First-principles data

A-type lanthana, lanthanum-site chromium, charge 0, spin 3/2, about Cs symmetry, nucleus: La with 7 O at 2.37 to 2.77 Å, 3.89 Å from the atom with the most spin, mean of 2 alike; HSE06 (remark: hardly checked against measurements for such a metal; the isotropic part lacks core polarization); isotropic HFCC for lanthanum-139: -1.28 MHz; anisotropic HF constant b of ¹³⁹La (defined by A∥ = a + 2b): 0.18 MHz